{"formula": "Co3 Ni2 Pt4(001) surface", "sg": "C2/m", "case": "d_slab = 15.0 Å", "xc": "HSE", "work function Φ [eV]": 4.24}
{"formula": "C1 Cr1 Mo1 N1(11-20) surface", "sg": "P3m1", "case": "d_slab = 7.0 Å", "xc": "GGA-PBEsol", "work function Φ [eV]": 4.23}
{"formula": "Co1 Ni1 Pt2(10-10) surface", "sg": "R-3m", "case": "d_slab = 7.7 Å", "xc": "HSE", "work function Φ [eV]": 4.79}
{"formula": "MgHfIr2", "sg": "P4/mmm", "case": "(110) surface, 11.4 Å film", "xc": "r²SCAN", "work function Φ [eV]": 4.56}
{"formula": "Sc5Si3", "sg": "I4/mcm", "case": "(101) surface, 4.8 Å film", "xc": "r2SCAN+rVV10", "work function Φ [eV]": 3.42}
{"formula": "Ca3 Cu4 Ga4(001) surface", "sg": "I-43m", "case": "d_slab = 11.1 Å", "xc": "GGA-PBEsol", "work function Φ [eV]": 4.25}
{"formula": "Ag2 Al1(100) surface", "sg": "P4/nmm", "case": "d_slab = 8.6 Å", "xc": "HSE", "work function Φ [eV]": 4.02}
{"formula": "Co1 Fe1 Si1(010) surface", "sg": "Pnma", "case": "d_slab = 5.6 Å", "xc": "vdW-DF2", "work function Φ [eV]": 5.09}
{"formula": "La6 N1 O5(010) surface", "sg": "C2/m", "case": "d_slab = 10.9 Å", "xc": "r2SCAN+rVV10", "work function Φ [eV]": 2.90}
{"formula": "CaMg2Cu4", "sg": "I4/mcm", "case": "(101) surface, 11.1 Å film", "xc": "GGA-PBEsol", "work function Φ [eV]": 3.72}
{"formula": "Cu1 Ni1 O2", "case": "(100) thin film, about 7 Å thick, orientation given in the ordered crystal's axes, with sodium in place of the outermost copper", "xc": "BEEF-vdW", "work function Φ [eV]": 4.94}
{"formula": "Pb2 Pd1(100) surface", "sg": "I4/mcm", "case": "d_slab = 13.8 Å", "xc": "rev-vdW-DF2", "work function Φ [eV]": 3.87}
{"formula": "Ga1 Hf4 In1 N2(11-20) surface", "sg": "P-6m2", "case": "d_slab = 8.0 Å", "xc": "HSE", "work function Φ [eV]": 3.35}
{"formula": "KOsOCl4", "case": "Rb substituting for K in a sheet, 1 in 4", "xc": "mBEEF", "work function Φ [eV]": 7.13}
{"formula": "CaMgNi2In4", "sg": "Amm2", "case": "(010) surface, 6.3 Å film", "xc": "r²SCAN", "work function Φ [eV]": 3.83}
{"formula": "Ti3FeIr2", "sg": "P4/mmm", "case": "(101) surface, 8.4 Å film", "xc": "BLYP", "work function Φ [eV]": 2.83}
{"formula": "Ge2 Ni3 Pd3 Si1(10-10) surface", "sg": "P-62m", "case": "d_slab = 5.4 Å", "xc": "GGA-PBEsol", "work function Φ [eV]": 4.70}
{"formula": "Au1 Ta1", "case": "(101) thin film, around 8 Å thick, {221} surface in the parent cubic setting", "xc": "GGA-PBEsol", "work function Φ [eV]": 4.41}
{"formula": "La1 O2 Sb1 Y1(100) surface", "sg": "I4mm", "case": "d_slab = 9.8 Å", "xc": "GGA-PBEsol", "remark": "doubtful", "work function Φ [eV]": 2.77}
{"formula": "Cu1 Pt2(001) surface", "sg": "I4/mmm", "case": "d_slab = 22.3 Å", "xc": "r²SCAN", "work function Φ [eV]": 5.73}
{"formula": "Ta4FeRh", "case": "(101) film, about 8 Å thick, with Mn for the outermost Fe", "xc": "r²SCAN", "work function Φ [eV]": 4.38}
{"formula": "Pd1 Se2 Sn1", "case": "(11-20) thin film, about 8 Å thick, orientation given in the ordered crystal's axes, with germanium in place of the outermost tin", "xc": "HSE", "work function Φ [eV]": 4.82}
{"formula": "Ga1 La6 Sb2(10-10) surface", "sg": "P-62m", "case": "d_slab = 22.1 Å", "xc": "HISS", "work function Φ [eV]": 2.91}
{"formula": "Hf2NbC3", "sg": "P-3m1", "case": "(10-10) surface, 11.1 Å film", "xc": "DFT-LDA", "work function Φ [eV]": 3.99}
{"formula": "C1 Ge5 Si4(11-20) surface", "sg": "R3m", "case": "d_slab = 5.7 Å", "xc": "r²SCAN", "work function Φ [eV]": 4.65}
{"formula": "Hf1 S3 Te3 Zr2", "sg": "P1", "case": "2D form, 3L", "xc": "rVV10", "work function Φ [eV]": 5.18}
{"formula": "Sc2ZnGa", "sg": "Fm-3m", "case": "(110) surface, 9.3 Å film", "xc": "HSE", "work function Φ [eV]": 3.92}
{"formula": "SrAuP", "sg": "I41md", "case": "(100) surface, 10.7 Å film", "xc": "HISS+SOC", "remark": "doubtful: this k-mesh is coarse for a metal", "work function Φ [eV]": 3.36}
{"formula": "Pd1 Te4 V1", "case": "Cr_V in a sheet, 1/6 substitution", "xc": "HISS", "remark": "doubtful: this k-mesh is coarse for a metal", "work function Φ [eV]": 4.87}
{"formula": "Au1 Ni1 Sb1 Sn1(11-20) surface", "sg": "P3m1", "case": "d_slab = 10.3 Å", "xc": "DFT-LDA", "work function Φ [eV]": 4.67}
{"formula": "Pt2 Sc3(10-10) surface", "sg": "P-3m1", "case": "d_slab = 7.9 Å", "xc": "GGA-PBEsol", "work function Φ [eV]": 3.90}
{"formula": "VTaC2", "case": "(100) film, about 13 Å thick", "xc": "r²SCAN", "work function Φ [eV]": 3.85}